Computed values

Ru5TiSi4 (space group P4/mmm)
functional: PBEsol
formation energy: -0.73 eV per atom

monoclinic BeHgZn3S3Te2 (space group No. 8)
functional: MACE-MPA-0+D3(BJ) (machine-learned potential)
formation energy: -0.51 eV per atom

rhombohedral Ba2IrCu (space group No. 160)
functional: mBEEF
formation energy: -0.17 eV per atom

tetragonal palladium silicide (space group No. 129)
functional: PBEsol
formation energy: -0.69 eV per atom
experiment: Pd2Si (P-62m): formation enthalpy = -240.2 kJ/mol